Compound & Case & Method & Remark & ZPE-uncorrected reaction energy (electronic energies only) [eV] & ΔG at 200 °C with each gas at 1 bar [eV] & ΔG at 300 °C with each gas at 1 bar [eV] & ΔG at 400 °C with each gas at 1 bar [eV] \\
\hline
reaction Rh(C2H4)2Cp(g) + Al(CH3)3(g) + 20/17 H2(g) → RhAl(s) + 19/17 CpH(g) + 2 C2H4(g) + 41/17 CH4(g) & - & RPBE//rev-vdW-DF2 & this method missed its lab check, putting depositions too far uphill & -3.47 & -4.73 & -5.01 & -5.27 \\
the reaction 2 Ir(CH2CHCH2)(CO)3(g) + 11 AlH3(N(CH3)3)(g) → Ir2Al9(s) + 2 AlH2(CH2CHCH2)(g) + 11 N(CH3)3(g) + 6 CO(g) + 29/2 H2(g) & - & RPBE//rev-vdW-DF2 & this method missed its lab check, putting depositions too far uphill & -2.72 & -16.05 & -18.60 & -21.16 \\
reaction 25 NiSi(s) + Ni(acac)2(g) → 13 Ni2Si(s) + 2 SiO2(s) + 10 SiC(s) + 7 H2(g) & acac: acetylacetonate & RPBE//rev-vdW-DF2 & this method missed its lab check, putting depositions too far uphill & -6.59 & -10.59 & -11.13 & -11.65 \\
the reaction 2 Ni(acac)2(g) + SiCl4(g) + 16 H2(g) → Ni2Si(s) + 10 C2H4(g) + 4 HCl(g) + 8 H2O(g) & acac: acetylacetonate & r2SCAN+rVV10//rev-vdW-DF2 & this method missed its lab check, putting depositions too far uphill & 2.87 & 0.24 & -0.66 & -1.49 \\
reaction 11 AlH3(N(CH3)3)(g) + RuF5(g) → RuAl6(s) + 5 AlF(g) + 11 N(CH3)3(g) + 33/2 H2(g) & - & r2SCAN+rVV10//rev-vdW-DF2 & this method missed its lab check, putting depositions too far uphill & -3.79 & -16.84 & -19.36 & -21.91 \\
reaction 49/6 NiAl(s) + Ni(tmeda)Cl2(g) → 11/6 Ni5Al3(s) + 2/3 AlCl3(s) + 2 AlN(s) + 2 C(s) + 4 CH4(g) & tmeda: tetramethylethylenediamine & r2SCAN+rVV10//rev-vdW-DF2 & this method missed its lab check, putting depositions too far uphill & -7.66 & -9.73 & -10.08 & -10.42 \\
reaction 3 IrF6(g) + 19/6 Si3H8(g) → Ir3Si5(s) + 9/2 SiF4(g) + 38/3 H2(g) & - & rev-vdW-DF2 & this method missed its lab check, putting depositions too far uphill & -47.46 & -52.84 & -53.86 & -54.89 \\
reaction Ir(CH2CHCHCH2)Cp(g) + 18 HCOOH(g) → Ir(s) + 27 CO(g) + 29/2 H2(g) + 9 H2O(g) & - & RPBE//rev-vdW-DF2 & this method missed its lab check, putting depositions too far uphill & 22.73 & -3.04 & -7.48 & -11.94 \\
reaction Ru(CH3)Cp(CO)2(g) + 8 CH3CH(CH3)OH(g) → Ru(s) + 8 CH3C(CH2)OH(g) + 2 CO(g) + 6 CH4(g) & - & RPBE//rev-vdW-DF2 & this method missed its lab check, putting depositions too far uphill & 3.23 & -2.46 & -3.50 & -4.53 \\
the reaction Co(iPr-dad)2(g) + Al(CH3)3(g) → CoAl(s) + 5 CH3CCH(g) + 4 HCN(g) + 17/2 H2(g) & iPr-dad: 1,4-diisopropyl-1,4-diazabutadiene & optB88-vdW//rev-vdW-DF2 & this method missed its lab check, putting depositions too far uphill & 17.56 & 4.43 & 2.19 & -0.06 \\
reaction 1.321 MoSi2(s) + MoCl5(g) → 0.4643 Mo5Si3(s) + 5/4 SiCl4(g) & - & optB88-vdW//rev-vdW-DF2 & this method missed its lab check, putting depositions too far uphill & -2.62 & -2.69 & -2.71 & -2.72 \\
reaction 2 MoO2Cl2(g) + SiH(CH3)3(g) → Mo(s) + MoOCl2(g) + SiCl2(g) + 3 CO(g) + 5 H2(g) & - & r2SCAN+rVV10//rev-vdW-DF2 & this method missed its lab check, putting depositions too far uphill & 10.17 & 4.62 & 3.68 & 2.73 \\
reaction Co(tmeda)Cl2(g) + 3 SiH3CH3(g) → CoSi2(s) + tmeda(g) + SiCl2(g) + 3/2 C2H4(g) + 6 H2(g) & tmeda: tetramethylethylenediamine & rev-vdW-DF2 & this method missed its lab check, putting depositions too far uphill & 1.40 & -2.19 & -2.82 & -3.45 \\
reaction 7/3 Al(CH3)3(g) + TiF4(g) → TiAl(s) + 4/3 AlF3(g) + 7/2 C2H6(g) & - & optB88-vdW//rev-vdW-DF2 & this method missed its lab check, putting depositions too far uphill & -2.03 & -1.89 & -1.91 & -1.92 \\
reaction PtCl2(CO)2(g) + 2 SiH3N(CH3)2(g) → PtSi(s) + 2 CH3NCH2(g) + SiCl2(g) + 2 CO(g) + 4 H2(g) & - & optB88-vdW//rev-vdW-DF2 & this method missed its lab check, putting depositions too far uphill & 2.50 & -1.85 & -2.62 & -3.40 \\
the reaction MoO2Cl2(g) + 5/2 Si2H6(g) → MoSi2(s) + SiCl2(g) + 2 SiO(g) + 15/2 H2(g) & - & rev-vdW-DF2 & this method missed its lab check, putting depositions too far uphill & 0.83 & -3.32 & -4.10 & -4.88 \\
reaction Ni(PF3)4(g) + AlH3(N(CH3)3)(g) → NiAl(s) + N(CH3)3(g) + 4 PF3(g) + 3/2 H2(g) & - & optB88-vdW//rev-vdW-DF2 & this method missed its lab check, putting depositions too far uphill & 0.81 & -2.60 & -3.24 & -3.87 \\
the reaction Ru(acac)2(CO)2(g) + SiH4(g) → RuSi(s) + 2 CH3CHO(g) + 2 C2H4(g) + 4 CO(g) + H2(g) & acac: acetylacetonate & optB88-vdW//rev-vdW-DF2 & this method missed its lab check, putting depositions too far uphill & 5.20 & -0.50 & -1.59 & -2.66 \\
deposition of TiSi2(s) from TiI4(g) and 2 Si2H6(g), releasing 2 SiI2(g) and 6 H2(g) & - & rev-vdW-DF2 & this method missed its lab check, putting depositions too far uphill & 2.01 & -0.99 & -1.55 & -2.11 \\
the reaction Ni(iPr-dad)2(g) + Si2H6(g) → NiSi2(s) + iPr-dad(g) + CH3CHCH2(g) + CH2CCH2(g) + 2 HCN(g) + 5 H2(g) & iPr-dad: 1,4-diisopropyl-1,4-diazabutadiene & r2SCAN+rVV10//rev-vdW-DF2 & this method missed its lab check, putting depositions too far uphill & 5.50 & -1.04 & -2.21 & -3.38 \\
the reaction TaCl5(g) + 9/2 SiH3CH3(g) → TaSi2(s) + 5/2 SiCl2(g) + 27/4 H2(g) + 9/2 CH3(g) & - & RPBE//rev-vdW-DF2 & this method missed its lab check, putting depositions too far uphill & 11.40 & 5.45 & 4.39 & 3.31 \\
gas-to-solid reaction forming one NbSi2(s) from NbI5(g) and 13/4 Si3H8(g), with 5/2 SiH2I2(g) and 21/4 SiH4(g) as by-products & - & RPBE//rev-vdW-DF2 & this method missed its lab check, putting depositions too far uphill & -2.25 & -3.96 & -4.28 & -4.57 \\
reaction Rh(EtCp)(chd)(g) + 26 H2O(g) → Rh(s) + 13 CO2(g) + 69/2 H2(g) & chd: 1,3-cyclohexadiene & rev-vdW-DF2 & this method missed its lab check, putting depositions too far uphill & 12.07 & -4.52 & -6.70 & -8.98 \\
reaction Ti(CH3CH(CH3)O)4(g) + 3 Al(CH3CH(CH2)CH3)3(g) → Al3Ti(s) + 9 CH3C(CH2)CH3(g) + 4 CH3C(CH3)O(g) + 13/2 H2(g) & - & r2SCAN+rVV10//rev-vdW-DF2 & this method missed its lab check, putting depositions too far uphill & 13.10 & 0.07 & -2.23 & -4.53 \\
reaction 3 MoH2Cp2(g) + SiH3N(CH3)2(g) → Mo3Si(s) + 6 CpH(g) + CH3NCH2(g) + 2 H2(g) & - & RPBE//rev-vdW-DF2 & this method missed its lab check, putting depositions too far uphill & -0.41 & -4.15 & -4.93 & -5.69 \\
reaction Sc(Me-amd)Cp2(g) + 3 Al(CH3CH(CH2)CH3)3(g) → Al3Sc(s) + 2 CpH(g) + 3 CH3CH(CH3)CH3(g) + 6 CH3C(CH2)CH3(g) + CH3CHNCH3(g) + HCN(g) + H2(g) & Me-amd: N,N'-dimethylacetamidinate & rev-vdW-DF2 & this method missed its lab check, putting depositions too far uphill & 6.34 & -1.60 & -3.09 & -4.57 \\
reaction 1/2 [Cu(iPr-amd)]2(g) + 2 Al(C2H5)3(g) → CuAl(s) + Al(iPr-amd)(C2H5)2(g) + 4 C2H4(g) + 2 H2(g) & iPr-amd: N,N'-diisopropylacetamidinate & optB88-vdW//rev-vdW-DF2 & this method missed its lab check, putting depositions too far uphill & 1.05 & -2.22 & -2.79 & -3.36 \\
reaction WOCl4(g) + 4 SiH3N(CH3)2(g) → WSi2(s) + 3 CH3NCH2(g) + 2 SiCl2(g) + HCN(g) + CO(g) + 10 H2(g) & - & r2SCAN+rVV10//rev-vdW-DF2 & this method missed its lab check, putting depositions too far uphill & 9.74 & 0.88 & -0.65 & -2.20 \\
reaction [ScI3]2(g) → 2 ScI3(s) & - & rev-vdW-DF2 & this method missed its lab check, putting depositions too far uphill & -2.71 & -1.58 & -1.35 & -1.13 \\
reaction 5 NbF5(g) + 37/4 SiHCl3(g) + 37/4 H2(g) → Nb5Si3(s) + 25/4 SiF4(g) + 111/4 HCl(g) & - & r2SCAN+rVV10//rev-vdW-DF2 & this method missed its lab check, putting depositions too far uphill & 7.25 & 1.24 & -0.01 & -1.25 \\
reaction 2 Ni(acac)2(g) + 8 Al(CH3)2Cl(g) → Ni2Al3(s) + 4 Al(acac)Cl2(g) + Al(CH3)3(g) + 13 CH3(g) & acac: acetylacetonate & rev-vdW-DF2 & this method missed its lab check, putting depositions too far uphill & 11.80 & 6.25 & 5.32 & 4.39 \\
reaction Al3Sc(s) + Al(CH3)3(g) → Al4C3(s) + ScH2(s) + 7/2 H2(g) & - & rev-vdW-DF2 & this method missed its lab check, putting depositions too far uphill & -0.55 & -2.01 & -2.15 & -2.30 \\